DFT results

1. Zr2Mo2C3 (C2/m): DFT-r2SCAN total magnetic moment per atom 0.00 μB/atom
2. Tl2Ba3O6 (I4/mmm): DFT-r2SCAN total magnetic moment per atom 0.00 μB/atom